compound & case & functional & remark & lower limit of log10 of the uptake rate on TiN(100) over that on SiO2 (150 °C) & lower limit of log10 of the uptake rate on TiN(100) over that on SiO2 (250 °C) & lower limit of log10 of the uptake rate on TiN(100) over that on SiO2 (350 °C) & upper limit of log10 of the uptake rate on TiN(100) over that on SiO2 (150 °C) & upper limit of log10 of the uptake rate on TiN(100) over that on SiO2 (250 °C) & upper limit of log10 of the uptake rate on TiN(100) over that on SiO2 (350 °C) \\
\hline
clean TiN(100) versus amorphous SiO₂ with a surface OH density of 4.1 per nm² & initial uptake of tricarbonyl(1,3-cyclohexadiene)ruthenium after the inhibitor butanethiol (100 Pa; a full layer wherever it stays), under 10 Pa of precursor & transition-state theory on optB88-vdW//r2SCAN+rVV10 (no better than guessing on published processes) & r2SCAN+rVV10 missed its lab check on sticking probabilities; first steps on ideal surfaces, not a film's selectivity; one patch of a glass that a learned potential made; the limits are for a further step that takes 1 s or no time; the slab has a lower form; this approach missed its lab check on selectivity; uptake on SiO2 may be too low; uptake on TiN(100) is rough & -63.4 & -51.4 & -43.1 & -55.0 & -42.9 & -36.2 \\